Within HISS, CrTa4NbB6 [P2/m] is found to have a calculated bandgap of 0.00 eV.
Within DFT (PBEsol), GeWZr [I4/mmm] is found to have an average volume per atom of 17.4 Å³/atom.
Within PBE0, Au2ZnSiSe2Te2 [C2] is found to have a calculated direct gap Eg,dir of 2.146 eV.
Nb5PdTaTi [Immm] (+2.4% [100] uniaxial strain, lateral dimensions fixed) was studied in DFT (r2SCAN), where its average nearest-neighbour interatomic distance equals 2.846 Å, its shortest Pd–neighbor distance in the first coordination shell equals 2.846 Å and its largest Pd–ligand distance in the first coordination shell equals 2.846 Å.
ordered Mg0.2Cd0.8S0.2Te0.8 [I-4m2] was studied in DFT (PBEsol), where its average volume per atom equals 32.0 Å³/atom.
Cl2NbO [C2/m] was studied in PBEsol+DMFT, where its calculated bandgap equals 0.55 eV.
W4Te3 [R-3m] was studied in PET-MAD-S 1.6 (machine-learned potential) (remark: doubtful: it includes the strain energy of another functional's geometry), where its formation energy per atom equals 0.73 eV per atom.
ordered Si0.5Ge0.5 [I-4m2] (in the SiSn lattice) was studied in WC, where its N(E) within ~0.2 eV of EF equals 0.471 states/eV per atom and its average band velocity magnitude at EF equals 11.27 10⁵ m/s.